Computed values

PBEsol gives a neutral Fe vacancy in MnRuFeAl in R3m (32-atom cell) an average nearest-neighbor outward relaxation at the defect site of -0.060 angstrom and a largest atomic shift in the host crystal of 0.088 angstrom.
r2SCAN predicts that a neutral Cu-on-Ni antisite (site 2 of 2) in PtNi2CuAl4 in Pmmm (32-atom cell) has an average nearest-neighbor outward relaxation at the defect site of 0.032 angstrom and a largest atomic shift in the host crystal of 0.032 angstrom.
r2SCAN gives neutral Vac(Al) in AlCo2SbTa2 in I-42d (24-site supercell) an average nearest-neighbor outward relaxation at the defect site of 0.055 angstrom and a largest atomic shift in the host crystal of 0.096 angstrom.
r2SCAN predicts that neutral Vac(Rh) in Rh3SnSr2 in R-3m (24-site supercell) has an average nearest-neighbor outward relaxation at the defect site of 0.036 angstrom and a largest atomic shift in the host crystal of 0.160 angstrom.
HSE06 predicts that a neutral S vacancy (site 2 of 3) in InGaS3 in P61 (30-atom cell) has an average nearest-neighbor outward relaxation at the defect site of -0.103 angstrom and a largest atomic shift in the host crystal of 0.539 angstrom.
r2SCAN gives neutral Vac(Cr) in CrF5Rb2 in P4/mmm (32-site supercell) an average nearest-neighbor outward relaxation at the defect site of 0.446 angstrom and a largest atomic shift in the host crystal of 0.624 angstrom.
r2SCAN predicts that neutral Pd(La) (next to 12 Si) in La2PdSi3 in P6/mmm (24-site supercell) has an average nearest-neighbor outward relaxation at the defect site of -0.003 angstrom and a largest atomic shift in the host crystal of 0.174 angstrom.
r2SCAN gives neutral S(Te) (next to 1 Cd and 3 Zn) in CdSTe3Zn3 in Pmm2 (32-site supercell) an average nearest-neighbor outward relaxation at the defect site of -0.225 angstrom and a largest atomic shift in the host crystal of 0.251 angstrom.
r2SCAN predicts that neutral Vac(Cu) (site 3 of 4) in Cu8In3Sn in P3m1 (36-site supercell) has an average nearest-neighbor outward relaxation at the defect site of -0.022 angstrom and a largest atomic shift in the host crystal of 0.080 angstrom.
r2SCAN predicts that neutral Vac(Sb) (site 2 of 5) in Ga6PSb5 in P3m1 (36-site supercell) has an average nearest-neighbor outward relaxation at the defect site of -0.534 angstrom and a largest atomic shift in the host crystal of 0.890 angstrom.
r2SCAN gives neutral Vac(Y) in AgAlY in P31m (54-site supercell) an average nearest-neighbor outward relaxation at the defect site of -0.050 angstrom and a largest atomic shift in the host crystal of 0.321 angstrom.
r2SCAN predicts that neutral Vac(Ba) in BaCuO2 in P4/mmm (32-site supercell) has an average nearest-neighbor outward relaxation at the defect site of 0.109 angstrom and a largest atomic shift in the host crystal of 0.112 angstrom.
r2SCAN predicts that neutral Vac(Mg) in Fe2Mg in Fd-3m (24-site supercell) has an average nearest-neighbor outward relaxation at the defect site of -0.001 angstrom and a largest atomic shift in the host crystal of 0.043 angstrom.
r2SCAN predicts that neutral Cd(Cr) in CdCrF6 in R-3 (32-site supercell) has an average nearest-neighbor outward relaxation at the defect site of 0.329 angstrom and a largest atomic shift in the host crystal of 0.348 angstrom.
PBEsol predicts that neutral Vac(C) in CGe7 in R3m (biaxially strained by -1.6% in the (111) plane, cell of 32 atoms) has an average nearest-neighbor outward relaxation at the defect site of -0.235 angstrom and a largest atomic shift in the host crystal of 0.251 angstrom.
r2SCAN gives neutral Vac(Mg) (12-fold site) in Ag7Ga2Mg3 in I4/mmm (24-site supercell) an average nearest-neighbor outward relaxation at the defect site of -0.052 angstrom and a largest atomic shift in the host crystal of 0.089 angstrom.
r2SCAN predicts that neutral Vac(Ga) in Ga2Mg in Fd-3m (48-site supercell) has an average nearest-neighbor outward relaxation at the defect site of -0.232 angstrom and a largest atomic shift in the host crystal of 0.267 angstrom.
r2SCAN predicts that a neutral vanadium antisite on the aluminum site (14-fold site) in Al3V2 in C2/m (30-site supercell) has an average nearest-neighbor outward relaxation at the defect site of -0.023 angstrom and a largest atomic shift in the host crystal of 0.106 angstrom.
r2SCAN gives neutral Sb(As) (site 3 of 3) in ordered InAs0.875Sb0.125 in P-4m2 (32-site supercell) an average nearest-neighbor outward relaxation at the defect site of 0.134 angstrom and a largest atomic shift in the host crystal of 0.135 angstrom.
r2SCAN gives neutral Ti(Mo) in MoSi2Ti2 in P4/mbm (40-site supercell) an average nearest-neighbor outward relaxation at the defect site of 0.004 angstrom and a largest atomic shift in the host crystal of 0.022 angstrom.
r2SCAN predicts that a neutral Hf-on-Ti antisite in HfTiO4 in P21 (24-atom cell) has an average nearest-neighbor outward relaxation at the defect site of 0.055 angstrom and a largest atomic shift in the host crystal of 0.141 angstrom.
r2SCAN+rVV10 predicts that neutral S(Cl) in ClCrS in Pmmn (24-site supercell) has an average nearest-neighbor outward relaxation at the defect site of -0.062 angstrom and a largest atomic shift in the host crystal of 0.062 angstrom.
r2SCAN predicts that neutral Vac(K) (site 2 of 2) in K3O9PbTa2 in P-3m1 (30-site supercell) has an average nearest-neighbor outward relaxation at the defect site of 0.019 angstrom and a largest atomic shift in the host crystal of 0.080 angstrom.
PBEsol predicts that a neutral Fe vacancy (site 3 of 3) in Li4NbFe3O12 in P2 (40-atom cell) (remark: not the ground state) has an average nearest-neighbor outward relaxation at the defect site of 0.186 angstrom and a largest atomic shift in the host crystal of 0.851 angstrom.